{"compound": "Pb₄CdS₅", "space_group": "#87", "method": "PET-OMat-S (machine-learned potential)", "remark": "without LO-TO splitting", "highest phonon wavenumber at q = 0 (without LO–TO splitting) [1/cm]": 216}
{"compound": "(100) InAl₂NP₂ surface", "space_group": "#44", "system": "film thickness 3.8 Å", "method": "SG4", "ionisation energy [eV]": 5.7}
{"compound": "Au₇AgIn₆Sn₂", "space_group": "#25", "system": "Ga_{Sn} center (next to 2 Ag and 5 Au), 1 in every 4 substituted", "method": "HSE06", "substitutional energy [eV]": -0.1}
{"compound": "L12 TiPd3", "space_group": "Pm-3m", "system": "Pt substituting for Ti, 1 in 8", "method": "r2SCAN", "substitutional energy [eV]": 2.1}
{"compound": "(101) BaIr₂Sn₂ surface", "space_group": "#139", "system": "film thickness 8.3 Å", "method": "TM", "remark": "doubtful: it includes the strain energy of another functional's geometry", "surface energy γ [J/m^2]": 1.1}
{"compound": "(112̄0) WMoCrC₃ surface", "space_group": "#156", "system": "film thickness 5.7 Å", "method": "PBEsol", "work function φ [eV]": 4.5}
{"compound": "(112̄0) PtAuAg₂ surface", "space_group": "#166", "system": "film thickness 4.2 Å", "method": "r2SCAN", "avg. NN distance rNN [Å]": 2.766, "distance between the top and bottom atomic planes of the slab [Å]": 2.849, "shortest nearest-neighbor distance [Å]": 2.493}
{"compound": "SiC₂N₄", "space_group": "#224", "method": "PBEsol", "lattice parameter a [Å]": 6.670}
{"compound": "WAs2", "space_group": "C2/m", "method": "r²SCAN+SOC", "N(E) within ~0.4 eV of EF [states/eV per atom]": 0.373}
{"compound": "La₅AgSn₂", "space_group": "#139", "system": "La_{Ag}⁰ center, supercell size: 32 atoms", "method": "r²SCAN+SOC", "N(E) within ~0.4 eV of EF [states/eV per atom]": 1.019}
{"compound": "SrAg₂Te₂", "space_group": "#164", "method": "PBEsol", "formation energy [eV atom⁻¹]": -0.7}
{"compound": "Rb2Te5", "space_group": "C2/m", "system": "(001) surface, 10.2 Å film", "method": "r²SCAN+rVV10", "surface energy γ [J/m^2]": 0.3}
{"compound": "NbPd₅Zn", "space_group": "#123", "system": "Li_{Zn} center, 1 in every 4 substituted", "method": "PET-OMat-S (machine-learned potential)", "substitutional energy [eV]": 0.5}
{"compound": "HfGeO4", "space_group": "P21212", "system": "(010) surface, 10.0 Å film", "method": "PBEsol", "electron affinity χ [eV]": 3.6}
{"compound": "MnPdS2", "space_group": "R-3m", "system": "(11-20) surface, 9.3 Å film", "method": "vdW-DF2", "remark": "doubtful: it includes the strain energy of another functional's geometry", "surface energy γ [J/m^2]": 0.5}
{"compound": "(001) CaSn₂Bi₂ surface", "space_group": "#63", "system": "film thickness 6.9 Å", "method": "PBEsol", "work function φ [eV]": 3.8}
{"compound": "Hg₃ZnS₄", "space_group": "#215", "system": "V_{S}⁰ center, supercell size: 32 atoms", "method": "HISS", "computed largest eigenvalue gap in the neighborhood of the Fermi level [eV]": 2.241, "computed energy separation between the highest filled and lowest empty states [eV]": 2.241}
{"compound": "BaBF5", "space_group": "Pmn21", "system": "(100) surface, 12.4 Å film", "method": "PBEsol+D3", "remark": "doubtful: it includes the strain energy of another functional's geometry", "surface energy γ [J/m^2]": 0.6}
{"compound": "Rh₂AgZn₃", "space_group": "#123", "method": "SevenNet-0 (machine-learned potential)", "lowest optical phonon frequency at Γ (imaginary shown as negative) [1/cm]": 59.53}
{"compound": "(100) CaPdMnGe₂ surface", "space_group": "#119", "system": "film thickness 8.3 Å", "method": "r2SCAN", "avg. NN distance rNN [Å]": 2.600, "distance between the top and bottom atomic planes of the slab [Å]": 6.632, "shortest nearest-neighbor distance [Å]": 2.453}
{"compound": "Chevrel-phase Mo₆BiSe₈", "system": "V_{Mo}⁰ center, supercell size: 30 atoms", "method": "r2SCAN", "mean outward displacement of first-shell atoms from the defect site [Å]": -0.045, "largest displacement of a host atom [Å]": 0.581}
{"compound": "LiAgUF8", "space_group": "I-4m2", "method": "HSE06", "remark": "doubtful: the cell and its end members may not have kept one structure", "mixing energy relative to Ag₂UF₈ and Li₂UF₈ in the I4/mmm structure [meV/atom]": 27.61}
{"compound": "(010) CuGe₂P₃ surface", "space_group": "#44", "system": "film thickness 11.3 Å", "method": "r2SCAN", "work function φ [eV]": 4.9}
{"compound": "(112̄0) Hf₂ZrNbN₄ surface", "space_group": "#166", "system": "film thickness 4.7 Å", "method": "LDA", "work function φ [eV]": 3.5}